Computed values

crystal, symmetry, system, method, theoretical largest gap near E_F [eV], theoretical HOMO-LUMO gap [eV]
Na2MgH4S2O8, #2, "Se atom occupying an O lattice site (site 4 of 4), 1 in 16", r2SCAN+D3(BJ), 3.946, 3.946